Simulation summary

According to ωB97M(2)//PBE0-D3(BJ), the gas-phase reaction SeH(SiH3) → SeH + SiH3 has a bond dissociation enthalpy, ΔH_298 of 322.5 kJ/mol.
According to CCSD(T)//PBE0-D3(BJ), the gas-phase reaction SeCl(NEtMe) → SeCl + NEtMe (remark: not checked against measurements) has a bond dissociation enthalpy, ΔH_298 of 234.2 kJ/mol.
At the CCSD(T)//PBE0-D3(BJ) level, the gas-phase reaction Ta(NtBu)H3 → Ta(NtBu)H2 + H (remark: not checked against measurements) shows a bond dissociation enthalpy, ΔH_298 of 338.0 kJ/mol.
At the PBE0-D3(BJ) level, the gas-phase reaction SnMe3(NHEt) → SnMe3 + NHEt (remark: not checked against measurements) shows a bond dissociation enthalpy, ΔH_298 of 277.8 kJ/mol and a reaction entropy change at 298 K, 1 bar of 169 J/(mol K).
At the ωB97M(2)//PBE0-D3(BJ) level, the gas-phase reaction WF5(NMe2) → WF5 + NMe2 (remark: not checked against measurements) shows a bond dissociation enthalpy, ΔH_298 of 313.8 kJ/mol.
At the ωB97M-V//PBE0-D3(BJ) level, the gas-phase reaction SiF3(NEt2) → SiF2(NEt2) + F shows a bond dissociation enthalpy, ΔH_298 of 680.4 kJ/mol, a Gibbs free energy of reaction at 298 K and 1 bar of 637 kJ/mol, a Gibbs free energy of reaction at 500 K and 1 bar of 607 kJ/mol and a Gibbs free energy of reaction at 700 K and 1 bar of 577 kJ/mol.
At the CCSD(T)//PBE0-D3(BJ) level, the gas-phase reaction Ru(C6H6)(chd) → Ru(C6H6) + chd (chd: 1,3-cyclohexadiene) (remark: not checked against measurements) shows a bond dissociation enthalpy, ΔH_298 of 373.7 kJ/mol.
According to ωB97M(2)//PBE0-D3(BJ), the gas-phase reaction TiCl3(OMe) → TiCl2(OMe) + Cl has a bond dissociation enthalpy, ΔH_298 of 390.9 kJ/mol.
At the PBE0-D3(BJ) level, the gas-phase reaction GeCl3(hmds) → GeCl3 + hmds (hmds: bis(trimethylsilyl)amido) (remark: not checked against measurements) shows a bond dissociation enthalpy, ΔH_298 of 354.2 kJ/mol and a reaction entropy change at 298 K, 1 bar of 225 J/(mol K).
At the r2SCAN-D4//PBE0-D3(BJ) level, the gas-phase reaction Si(NMe2)3(hfac) → Si(NMe2)3 + hfac (hfac: hexafluoroacetylacetonato) (remark: not checked against measurements) shows a bond dissociation enthalpy, ΔH_298 of 437.0 kJ/mol.
According to ωB97M-V//PBE0-D3(BJ), the gas-phase reaction Ti(NMe2)3(SH) → Ti(NMe2)3 + SH (remark: not checked against measurements; unsure, as CCSD(T) disagrees) has a bond dissociation enthalpy, ΔH_298 of 344.2 kJ/mol, a Gibbs free energy of reaction at 298 K and 1 bar of 300 kJ/mol, a Gibbs free energy of reaction at 500 K and 1 bar of 271 kJ/mol and a Gibbs free energy of reaction at 700 K and 1 bar of 241 kJ/mol.
At the ωB97M(2)//PBE0-D3(BJ) level, the gas-phase reaction GeMe3(OtBu) → GeMe3 + OtBu (remark: not checked against measurements) shows a bond dissociation enthalpy, ΔH_298 of 399.5 kJ/mol.
According to ωB97M(2)//PBE0-D3(BJ), the gas-phase reaction Zn(acac)2(NH3) → Zn(acac)2 + NH3 (acac: acetylacetonato) (remark: not checked against measurements) has a bond dissociation enthalpy, ΔH_298 of 32.5 kJ/mol.
According to PBE0-D3(BJ), the gas-phase reaction Rh(acac)(C2H4)2 → Rh(acac)(C2H4) + C2H4 (acac: acetylacetonato) (remark: not checked against measurements) has a bond dissociation enthalpy, ΔH_298 of 175.7 kJ/mol and a reaction entropy change at 298 K, 1 bar of 181 J/(mol K).
According to ωB97M-V//PBE0-D3(BJ), the gas-phase reaction BMe2(OEt) → BMe(OEt) + Me (remark: not checked against measurements) has a bond dissociation enthalpy, ΔH_298 of 436.2 kJ/mol, a Gibbs free energy of reaction at 298 K and 1 bar of 386 kJ/mol, a Gibbs free energy of reaction at 500 K and 1 bar of 351 kJ/mol and a Gibbs free energy of reaction at 700 K and 1 bar of 316 kJ/mol.
At the r2SCAN-D4//PBE0-D3(BJ) level, the gas-phase reaction RuCp(SiH3)(CO)2 → RuCp(CO)2 + SiH3 (remark: not checked against measurements) shows a bond dissociation enthalpy, ΔH_298 of 290.4 kJ/mol.
At the ωB97M-V//PBE0-D3(BJ) level, the gas-phase reaction SnH2Br2 → SnHBr2 + H shows a bond dissociation enthalpy, ΔH_298 of 295.3 kJ/mol, a Gibbs free energy of reaction at 298 K and 1 bar of 259 kJ/mol, a Gibbs free energy of reaction at 500 K and 1 bar of 233 kJ/mol and a Gibbs free energy of reaction at 700 K and 1 bar of 207 kJ/mol.
According to PBE0-D3(BJ), the gas-phase reaction Co(hfac)3 → Co(hfac)2 + hfac (hfac: hexafluoroacetylacetonato) (remark: not checked against measurements; the functionals disagree widely) has a bond dissociation enthalpy, ΔH_298 of 171.7 kJ/mol and a reaction entropy change at 298 K, 1 bar of 272 J/(mol K).
At the PBE0-D3(BJ) level, the gas-phase reaction Rh(CO)3 → Rh(CO)2 + CO (remark: not checked against measurements) shows a bond dissociation enthalpy, ΔH_298 of 142.3 kJ/mol and a reaction entropy change at 298 K, 1 bar of 144 J/(mol K).
At the CCSD(T)//PBE0-D3(BJ) level, the gas-phase reaction Hf(iBu)Cl3 → HfCl3 + iBu (remark: not checked against measurements) shows a bond dissociation enthalpy, ΔH_298 of 309.9 kJ/mol.
At the r2SCAN-D4//PBE0-D3(BJ) level, the gas-phase reaction TaCl5(NH2Me) → TaCl5 + MeNH2 (remark: not checked against measurements) shows a bond dissociation enthalpy, ΔH_298 of 123.6 kJ/mol.
According to r2SCAN-D4//PBE0-D3(BJ), the gas-phase reaction SbF3 → SbF2 + F has a bond dissociation enthalpy, ΔH_298 of 487.3 kJ/mol.
According to CCSD(T)//PBE0-D3(BJ), the gas-phase reaction GaH2(NCO) → GaH2 + NCO (remark: not checked against measurements) has a bond dissociation enthalpy, ΔH_298 of 447.6 kJ/mol.
According to r2SCAN-D4//PBE0-D3(BJ), the gas-phase reaction MgEt2 → MgEt + Et (remark: not checked against measurements) has a bond dissociation enthalpy, ΔH_298 of 199.8 kJ/mol.
At the PBE0-D3(BJ) level, the gas-phase reaction La(acnac)3 → La(acnac)2 + acnac (acnac: 4-methylamino-3-penten-2-onato) (remark: not checked against measurements; the functionals disagree widely) shows a bond dissociation enthalpy, ΔH_298 of 441.5 kJ/mol and a reaction entropy change at 298 K, 1 bar of 208 J/(mol K).
At the ωB97M(2)//PBE0-D3(BJ) level, the gas-phase reaction Zr(NEt2)(OMe)3 → Zr(OMe)3 + NEt2 (remark: not checked against measurements) shows a bond dissociation enthalpy, ΔH_298 of 354.5 kJ/mol.
According to ωB97M-V//PBE0-D3(BJ), the gas-phase reaction ZrPh(OMe)3 → Zr(OMe)3 + Ph (remark: not checked against measurements) has a bond dissociation enthalpy, ΔH_298 of 342.1 kJ/mol, a Gibbs free energy of reaction at 298 K and 1 bar of 289 kJ/mol, a Gibbs free energy of reaction at 500 K and 1 bar of 249 kJ/mol and a Gibbs free energy of reaction at 700 K and 1 bar of 210 kJ/mol.
At the ωB97M(2)//PBE0-D3(BJ) level, the gas-phase reaction WF3Cl3 → WF3Cl2 + Cl shows a bond dissociation enthalpy, ΔH_298 of 257.8 kJ/mol.
According to PBE0-D3(BJ), the gas-phase reaction Ga(thd)3 → Ga(thd)2 + thd (thd: 2,2,6,6-tetramethyl-3,5-heptanedionato) (remark: not checked against measurements) has a bond dissociation enthalpy, ΔH_298 of 411.4 kJ/mol and a reaction entropy change at 298 K, 1 bar of 243 J/(mol K).
According to ωB97M(2)//PBE0-D3(BJ), the gas-phase reaction SiMe3(GeH3) → SiMe3 + GeH3 has a bond dissociation enthalpy, ΔH_298 of 319.7 kJ/mol.
According to ωB97M(2)//PBE0-D3(BJ), the gas-phase reaction LaCl3(C2H4) → LaCl3 + C2H4 (remark: not checked against measurements) has a bond dissociation enthalpy, ΔH_298 of 63.5 kJ/mol.
At the ωB97M-V//PBE0-D3(BJ) level, the gas-phase reaction Hf(hmds)(OMe)3 → Hf(OMe)3 + hmds (hmds: bis(trimethylsilyl)amido) (remark: not checked against measurements) shows a bond dissociation enthalpy, ΔH_298 of 472.6 kJ/mol, a Gibbs free energy of reaction at 298 K and 1 bar of 401 kJ/mol, a Gibbs free energy of reaction at 500 K and 1 bar of 350 kJ/mol and a Gibbs free energy of reaction at 700 K and 1 bar of 300 kJ/mol.